{"compound": "cadmium mercury telluride (CdHgTe2)", "space_group": "R3m", "system": "(11-20) facet, film thickness 4.6 Å", "method": "LAK", "valence band maximum below the vacuum level [eV]": 5.23}
{"compound": "Mg-Cu-Ag compound Mg2Cu3Ag", "space_group": "R-3m", "method": "PET-OMat-S (machine-learned potential)", "bulk modulus B0 [GPa]": 84}